Crystal & System & Method & Remark & Sphere-projected s population difference for the same atom (defective minus defect-free) \\
\hline
a-Ga$_{2}$O$_{3}$ & Ga atom (with a share of the trapped electrons; neighbours O at 1.90, 1.94 and 1.99 Å; nearest metal Ga at 2.46 Å; 1.87 Å from the defect) at an O vacancy (charge 0; the missing O was bonded to 3 Ga; nearest metals Ga at 1.7 Å, Ga at 1.9 Å, Ga at 3.1 Å, Ga at 3.2 Å and Ga at 3.7 Å) & DFT (r2SCAN) & a learned potential made the glass; includes a lasting rearrangement of the glass & 0.17 \\
low-density amorphous InGaZnO$_{4}$ (4.75 g/cm³) & In atom (with a share of the trapped electrons; neighbours O at 2.14, 2.18, 2.29 and 2.54 Å; nearest metal In at 2.86 Å; 1.94 Å from the defect) at an O vacancy (charge 0; the missing O was bonded to 3 In; nearest metals In at 1.9 Å, In at 2.1 Å, In at 2.4 Å, Ga at 3.3 Å and Ga at 3.6 Å) & DFT (r2SCAN) & a learned potential made the glass & 0.16 \\
amorphous In-Ga oxide (In:Ga = 1:1) & In atom (with a share of the trapped electrons; neighbours O at 2.07, 2.21, 2.31 and 2.58 Å; nearest metal Ga at 2.70 Å; 2.06 Å from the defect) at an O vacancy holding one H (charge -1; as H on metal; the missing O was bonded to 4 In; nearest metals In at 2.1 Å, In at 2.3 Å, In at 2.3 Å, In at 2.6 Å and Ga at 3.1 Å) & DFT (r2SCAN) & a learned potential made the glass; it may ionize in a larger cell; metals trap two of the electrons, and in HSE06 such forms are almost never as stable as charge +1 & 0.20 \\
amorphous In-Ga-Zn oxide (In:Ga:Zn = 3:1:2) & In atom (with a share of the trapped electrons; neighbours O at 2.15, 2.27, 2.29 and 2.35 Å; nearest metal Zn at 2.70 Å; 1.93 Å from the defect) at an O vacancy (charge 0; the missing O was bonded to 3 In and 1 Zn; nearest metals Zn at 1.6 Å, In at 1.9 Å, In at 2.5 Å, In at 2.9 Å and In at 3.1 Å) & DFT (r2SCAN) & a learned potential made the glass; it may ionize in a larger cell & 0.15 \\
amorphous 5:1:3 indium-gallium-zinc oxide & In atom (with a share of the trapped electrons; neighbours O at 2.11, 2.16, 2.25 and 2.41 Å; nearest metal In at 2.87 Å; 3.38 Å from the defect) at interstitial H (charge -1; as a hydroxyl; nearest metals Zn at 2.6 Å, In at 2.8 Å, In at 2.9 Å, In at 3.1 Å and In at 3.1 Å) & DFT (r2SCAN) & a learned potential made the glass; metals trap two of the electrons, and in HSE06 such forms are almost never as stable as charge +1; includes a lasting rearrangement of the glass & 0.10 \\
amorphous In-Ga-Zn oxide (In:Ga:Zn = 4:2:3) & In atom (with a share of the trapped electrons; neighbours O at 2.12, 2.15, 2.19, 2.36 and 2.42 Å; nearest metal Zn at 2.78 Å; 4.71 Å from the defect) at interstitial H (charge -1; as a hydroxyl; nearest metals Ga at 2.3 Å, Zn at 2.5 Å, Zn at 2.5 Å, Zn at 2.5 Å and Ga at 2.6 Å) & DFT (r2SCAN) & a learned potential made the glass; it may ionize in a larger cell; metals trap two of the electrons, and in HSE06 such forms are almost never as stable as charge +1 & 0.11 \\
amorphous In-Ga-Zn oxide (In:Ga:Zn = 1:3:2) & Ga atom (with a share of the trapped electrons; neighbours O at 1.87, 1.90 and 1.91 Å; nearest metal Ga at 2.49 Å; 4.19 Å from the defect) at interstitial H (charge -1; as a hydroxyl; nearest metals Zn at 2.3 Å, Ga at 2.4 Å, Ga at 2.4 Å, In at 2.8 Å and In at 3.2 Å) & DFT (r2SCAN) & a learned potential made the glass; metals trap two of the electrons, and in HSE06 such forms are almost never as stable as charge +1; includes a lasting rearrangement of the glass & 0.09 \\
amorphous In-Zn oxide (In:Zn = 1:3) & In atom (with a share of the trapped electrons; neighbours O at 2.13, 2.24 and 2.26 Å; nearest metal Zn at 2.66 Å; 2.48 Å from the defect) at interstitial H (charge -1; as a hydroxyl; nearest metals Zn at 2.4 Å, Zn at 2.4 Å, In at 2.5 Å, In at 2.6 Å and Zn at 3.4 Å) & DFT (r2SCAN) & a learned potential made the glass; it may ionize in a larger cell; metals trap two of the electrons, and in HSE06 such forms are almost never as stable as charge +1 & 0.22 \\